DFT results

Within GGA-PBEsol, rhombohedral Hf5C4O (space group R-3m) (under uniaxial strain of -2% in the [11-20] direction) is found to have a N(E) within ~0.2 eV of EF of 0.272 states/eV per atom, an energy relative to the unstrained structure of 6.606 meV atom⁻¹ and a stress along the uniaxial loading direction (positive for tension) of -8.725 GPa.
TiClI3 (space group P63mc) was studied in r2SCANh, where its calculated energy band gap equals 2.81 eV.
Within PET-OMAD-S (machine-learned potential), tetragonal Zr2Nb2Ta4SiGe3 (space group I4mm) (under uniaxial strain of +0.8% in the [001] direction) is found to have a volume of 17.5 Å³ per atom.
orthorhombic YHfNO2 (space group I212121) was studied in HSE06 hybrid DFT, where its volume equals 12.9 Å³ per atom.
orthorhombic ZrCo5 (space group Cmmm) was studied in MACE-MPA-0 (machine-learned potential), where its lowest zone-center optical phonon frequency (negative if imaginary) equals 101.0 cm-1.
tetragonal Zr2CrIr2CuGa2 (space group P-4m2) was studied in DFT-LDA, where its magnetization M equals 0.19 μ_B/atom.
Within SOGGA, Mo2Co3Si (space group P63/mmc) is found to have a volume of 11.6 Å³ per atom.
Within r2SCAN meta-GGA, orthorhombic ZrCrSb (space group Pnma) is found to have a heat of formation of -0.47 eV atom⁻¹.
Within HSE06 hybrid DFT, Li2AlH5 (space group P4/mmm) is found to have a calculated min. direct gap of 3.123 eV and a directional harmonic mean hole mass ⟨1/mh*⟩⁻¹ of 0.759 m0.
orthorhombic HfZr2TiO8 (space group C222) ((010) biaxial strain, ε = -3%) was studied in WC, where its calculated min. direct gap equals 3.439 eV.
W2FeB2 (space group P4/mbm) was studied in TPSS, where its magnetization M equals 0.35 μ_B/atom.
Within SevenNet-0 (machine-learned potential), tetragonal Lu2BiO2 (space group I4/mmm) is found to have a heat of formation of -2.73 eV atom⁻¹.
Within r2SCAN+D3(BJ), OsSb6O12 (space group R-3) is found to have a heat of formation of -1.33 eV atom⁻¹.
Within MACE-MPA-0 (machine-learned potential), Cr3Fe3Ga2 (space group Pmmm) is found to have a heat of formation of 0.05 eV atom⁻¹.
hexagonal La3Pt2CuIn3 (space group P-62m) was studied in r2SCAN meta-GGA, where its N(E) within ~0.2 eV of EF equals 0.566 states/eV per atom.
Within SCAN0, monoclinic Mg3Nb2O8 (space group C2/m) is found to have a calculated min. direct gap of 7.290 eV.